DFT results

MgO [Fm-3m], Pt on Mg's site, charge -1, spin 1/2, about D4h symmetry, nucleus: Mg with 6 O at 1.99 to 2.12 Å, 4.23 Å from the atom with the most spin, mean of 4 alike / HSE06 (remark: the isotropic part lacks core polarization) / isotropic ²⁵Mg hyperfine coupling a: -4.28 MHz / axial ²⁵Mg hyperfine coupling b (A∥ = a + 2b): -0.36 MHz